{"compound": "a-InGaZnO4 cooled at a rate of 3 × 10¹² K/s", "system": "O atom (bonded to 1 In and 2 Ga; to 2 Ga and 1 Zn without the defect; 3.61 Å from the defect) at an O vacancy holding two H (charge +2; as one H on metal and a hydroxyl; the missing O was bonded to 1 In, 1 Ga and 2 Zn; nearest metals Ga at 1.9 Å, Zn at 2.1 Å, Zn at 2.5 Å, In at 2.6 Å and Ga at 3.5 Å)", "method": "r2SCAN meta-GGA", "remark": "such values missed their lab check; a learned potential made the glass; includes a lasting rearrangement of the glass", "nuclear quadrupole coupling constant C_Q of ¹⁷O [MHz]": -0.93, "electric field gradient asymmetry parameter": 0.83}